gaseous FeBr2(CO)4, name: dibromotetracarbonyliron | r2SCAN-D4//ωB97X-D3(BJ) | electronic energy of the quintet relative to the singlet: 1.82 eV
gaseous TeOCl, name: chlorooxotellurium | r2SCAN-D4//ωB97X-D3(BJ) (remark: not checked against measurements; a ground state's spin is unsure) | anion vertical detachment energy: 2.10 eV